Computed values

HISS gives Ir incorporated on the Al sublattice (Ir_Al) in alpha-alumina (space group R-3c) (μ_tot(q = 0) = 0 μB, μ_tot(q = -1) = 1 μB) (remark: such values missed their lab check) a FWHM at 0 K of the luminescence from hole capture by a centre of charge -1 of 0.84 eV.